Calculated properties

Crystal  Symmetry  System  Functional  Remark  Result
rhombohedral GaAlS3  R-3m  -  r²SCAN+D4  -  heat of formation -1.02 eV/atom
tetragonal SrBe2N2  I4/mcm  -  HSE06 hybrid DFT  -  calculated smallest direct gap 3.25 eV
tetragonal CsIrSn  P4/nmm  -  DFT (PBE)  -  heat of formation -0.09 eV/atom
cubic tin disulfide  Fd-3m  -  HSE06+D3  -  net magnetic moment μ 0.00 Bohr magnetons per atom
CdTe doped to 10^18 cm⁻³ with phosphorus and grown at 600 °C with the anion chemical potential a fraction 0.2 of the way from the anion-poor to the anion-rich limit  -  -  VASP (PBEsol)  -  log₁₀ of the hole density in cm⁻³ 17.86; log₁₀ of the solubility C_sol in cm⁻³ 18.85; supersaturation Δμ -0.214 eV
rhombohedral RhBO3  R-3c  -  r²SCAN+rVV10  -  heat of formation -1.80 eV/atom
tetragonal Pd6InPo2  I4mm  -  r2SCAN meta-GGA  -  density 10.99 g/cm³; energy above the lowest-energy combination of other phases -7 meV/atom; cohesive energy per atom 3.84 eV/atom; electronic DOS g(EF) 0.34 per eV per atom
ThOSe  P4/nmm  (001) surface  r2SCAN meta-GGA  -  ionization energy 6.33 eV
LaIn2  Imma  -  r²SCAN+rVV10  -  heat of formation -0.68 eV/atom
AlSb, doped with 10^19.3 cm⁻³ Be, grown at 500 °C with anion share 1  -  -  VASP (PBEsol with hybrid band edges)  in holes, at the solubility limit  log10 doping limit (cm⁻³) 18.44
rhombohedral YInSe2  R-3m  -  r2SCAN meta-GGA  -  high-frequency dielectric constant 8.28; lowest optical phonon frequency at Γ 42 cm⁻¹; maximum phonon frequency ω_max at Γ (with NAC) 227 cm⁻¹
tetragonal IrSi2  P4/mmm  -  r2SCAN meta-GGA  -  density 9.14 g/cm³; energy above the lowest-energy combination of other phases 443 meV/atom; cohesive energy per atom 5.63 eV/atom; electronic DOS g(EF) 0.40 per eV per atom
tetragonal NbSBr  I-4m2  -  r2SCAN meta-GGA  -  density 4.93 g/cm³; energy above the lowest-energy combination of other phases 32 meV/atom
a hole in zircon HfSiO4 at strains of −1% and +1%  -  -  Ours   (PBEsol with a tuned U)  -  polaron stabilization energy 0.341 eV; migration barrier 0.403 eV
rhombohedral YAl(BO3)2  R-3  -  r2SCAN meta-GGA  -  calculated smallest direct gap 6.22 eV
anti-ThCr2Si2-type La2BiO2(102) slab  -  -  r²SCAN+rVV10  -  surface energy σ 0.92 J/m^2
Pb2OS  P4/nmm  -  HSE06+D3  -  net magnetic moment μ 0.00 Bohr magnetons per atom
Ba2GdPaO6  P21/c  -  r2SCAN meta-GGA  -  cell volume per atom 17.0 Å3/atom
WS2 doped to 10^20.7 cm⁻³ with niobium and grown at 800 °C with the anion chemical potential a fraction 0.8 of the way from the anion-poor to the anion-rich limit  -  -  Ours   (r²SCAN)  -  log₁₀ of the hole density in cm⁻³ 20.70; supersaturation Δμ 0.0173 eV
Si: silicon with 1 B and 1 F added, and 3 Si removed, in charge state −1, structure 71c8ce  -  -  Ours   (PBEsol)  -  energy relative to the starting structure 0.01 eV
rhombohedral CoNi2Cu2  R-3m  -  r2SCAN meta-GGA  -  heat of formation 0.02 eV/atom
monoclinic AcCuS2  P21/c  -  HSE06 hybrid DFT  -  calculated band gap Eg 2.24 eV
Pd3Cu/Rh/Pt(111) at +2% strain  -  -  VASP (RPBE)  -  d-band centre (εd) -1.73 eV
La4Ni2CdSn  P21/m  -  r2SCAN meta-GGA  -  calculated band gap Eg 0.00 eV
antiperovskite rubidium auride oxide(100) slab  Pm-3m  -  r²SCAN+rVV10  -  surface energy σ 0.27 J/m^2
rhombohedral BaPuN2  R-3m  -  r2SCAN meta-GGA  the magnetic order is undecided  maximum magnetic moment on an individual atom 3.73 μB; magnetization 0.65 T; modulus of the electron spin polarization P(EF) 83 %; ferromagnetic stabilization energy relative to the lowest competing magnetic order 3 meV per magnetic atom
tetragonal NaSrAlTeO6  I-4  -  r2SCAN meta-GGA  -  net magnetic moment μ 0.00 Bohr magnetons per atom
CuAlTe2  I-42d  (110) surface  HSE06, with the vacuum from r²SCAN+rVV10  -  E_vac − E_VBM (HSE06) 5.42 eV; depth of the HSE06 conduction band edge below the vacuum level at the most stable surface 3.15 eV
Al3InP4 with a thickness of 0.6 µm and a doping concentration of 1 × 10¹⁵ cm⁻³  -  -  band-to-band tunnelling in the simulated diode, from HSE06-matched PBE bands  an upper limit  log10 tunnel current at BV -20 A/cm²
ScPd2Hg  Fm-3m  (111) surface  r²SCAN+rVV10  -  surface energy σ 1.66 J/m^2
tetragonal ZrHg(110) slab  P4/mmm  -  DFT (PBE)  -  workfunction 3.92 eV
tetragonal BaAl2Si2(001) slab  I4/mmm  -  r2SCAN meta-GGA  -  surface energy σ 0.57 J/m^2